Calculated properties

crystal; symmetry; case; method; result
intermetallic BaRh₂Cd; Pmmn; -; PBEsol; near-Fermi-level density of states (DOS, window half-width ≈ 0.4 eV) 0.903 states/eV per atom
NbVO₅ (niobium vanadium oxide); Pnma; Ta_V, 1 of 4 replaced; HSE06; "calculated max. energy gap near EF 3.383 eV; calculated electronic gap between occupied and empty levels 3.383 eV"